| Crystal | Space group | Functional | Bulk modulus [GPa] |
|---|---|---|---|
| tetragonal ScCoNiB$_{2}$ | I-4m2 | SevenNet-0 (machine-learned potential) | 179 |